{"formula": "Al4GePt", "case": "(101) film, roughly 14 angstroms thick, using the ordered phase's crystallographic axes, outermost aluminum atoms replaced by thallium", "xc": "DFT (r2SCAN)", "electron work function [eV]": 3.91}
{"formula": "Cl4NaOTa", "case": "neutral sodium-site vacancy (V_Na) in a sheet, 28-atom supercell", "xc": "SCAN", "electron work function [eV]": 8.19}
{"formula": "BiS3Sb3Te3", "case": "tin-on-bismuth substitution (Sn_Bi) in a sheet, 1 in every 4 substituted", "xc": "DFT-LDA", "electron work function [eV]": 5.19}
{"formula": "(11-20) rhombohedral MgZr3 surface", "sg": "No. 166", "case": "12.7 Å thick", "xc": "DFT (PBEsol)", "electron work function [eV]": 3.41}